Calculated properties

compound; symmetry; system; method; remark; A_iso(¹⁷⁷Hf) [MHz]; ¹⁷⁷Hf dipolar HFC A_dip (A∥ = A_iso + 2A_dip) [MHz]
monoclinic HfO₂; P2₁/c; Nb–vacancy complex (Nb_Hf–V_O), charge -1, spin 1, on the O site with 4 Hf at a mean 2.20 Å, about C1 symmetry, nucleus: Hf with 6 O at 2.07 to 2.20 Å, 3.27 Å from the atom with the most spin; r²SCAN on HSE06 geometries; "hardly checked against measurements for such a metal; the isotropic part lacks core polarization"; -11.3; 1.26